Computed values

We ran HSEsol on a neutral cerium monovacancy (V_Ce) in NaCl-type cerium arsenide (32-atom host supercell) (remark: doubtful) and found that its net μ_spin per cell is 14.26 μ_B. When phosphorus substituting for selenium (P_Se) (site 4 of 4) in trigonal ordered In0.25Ga0.75Se (P3m1) (on 1 of 16 sublattice sites) is calculated with LDA (remark: doubtful), the net μ_spin per cell is 0.000 μ_B and the maximum local spin moment is 0.000 μ_B. When a neutral aluminum monovacancy (V_Al) in rhombohedral Sc2GaAlO6 (R3) (40-atom host supercell) is calculated with PBEsol, the net μ_spin per cell is 2.999 μ_B and the maximum local spin moment is 0.333 μ_B. When a neutral silicon monovacancy (V_Si) in rutile-type silica (24-atom host supercell) is calculated with PBEsol (remark: doubtful: the moment doesn't fit the electron count, so bands are partly filled on this k-mesh), the net μ_spin per cell is 3.4 μ_B and the maximum local spin moment is 0.438 μ_B. When silicon substituting for phosphorus (Si_P) in orthorhombic PAsO4 (Pnma) (on 1 of 8 sublattice sites) is calculated with r2SCAN+rVV10, the net μ_spin per cell is 1 μ_B and the maximum local spin moment is 0.603 μ_B. When indium substituting for tin (In_Sn) in orthorhombic strontium stannate (SrSnO3) (Imma) (on 1 of 6 sublattice sites) is calculated with PBEsol (remark: doubtful), the net μ_spin per cell is 0.232 μ_B and the maximum local spin moment is 0.022 μ_B. When a neutral calcium monovacancy (V_Ca) (site 1 of 3) in rhombohedral alite (tricalcium silicate) (27-atom host supercell) is calculated with r2SCAN, the net μ_spin per cell is 2 μ_B and the maximum local spin moment is 0.768 μ_B. When a neutral tungsten monovacancy (V_W) (site 2 of 3) in tetragonal ordered W0.75Mo0.25O3 (P4mm) (32-atom host supercell) is calculated with PBEsol (remark: doubtful: the moment doesn't fit the electron count, so bands are partly filled on this k-mesh), the net μ_spin per cell is 1.775 μ_B and the maximum local spin moment is 0.266 μ_B. When neutral hydrogen in an interstitial position (H_i) in rhombohedral LuFeGaO4 (R3m) (28-atom host supercell) is calculated with PBE, the net μ_spin per cell is 15.06 μ_B. When gallium substituting for manganese (Ga_Mn) in rhombohedral MnHfO3 (R3c) (on 1 of 8 sublattice sites) is calculated with PBE, the net μ_spin per cell is 4 μ_B and the maximum local spin moment is 4.372 μ_B. We ran PBE on lead substituting for bismuth (Pb_Bi) in a sheet of BiSbS3 (on 1 of 4 sublattice sites) (remark: doubtful: the moment doesn't fit the electron count, so bands are partly filled on this k-mesh) and found that its net μ_spin per cell is 0.778 μ_B and its maximum local spin moment is 0.071 μ_B. We ran r2SCAN on germanium substituting for nitrogen (Ge_N) in monoclinic sodium nitrate (NaNO3) (C2/c) (on 1 of 6 sublattice sites) and found that its net μ_spin per cell is 1 μ_B and its maximum local spin moment is 0.223 μ_B. When a neutral Te vacancy in MoSTe (P-3m1) (under -0.8% of biaxial strain in the (0001) plane (on the ordered crystal's own axes), 24-atom cell) is calculated with optB86b-vdW (remark: doubtful), the net μ_spin per cell is 0.121 μ_B and the maximum local spin moment is 0.037 μ_B. When a neutral niobium-on-lanthanum antisite defect (Nb_La) in monoclinic Ba2LaNbO6 (C2/m) (40-atom host supercell) is calculated with AM05 (remark: doubtful: the moment doesn't fit the electron count, so bands are partly filled on this k-mesh), the net μ_spin per cell is 0.883 μ_B and the maximum local spin moment is 0.396 μ_B. When S substituting for Cl in fluorite-type SrCl2 (Fm-3m) (1 in 16) is calculated with PBE, the net μ_spin per cell is 0.998 μ_B and the maximum local spin moment is 0.440 μ_B. When a neutral zinc monovacancy (V_Zn) (site 1 of 2) in monoclinic Mg2CdZn2O5 (Cm) (30-atom host supercell) is calculated with r2SCAN, the net μ_spin per cell is 2 μ_B and the maximum local spin moment is 0.369 μ_B.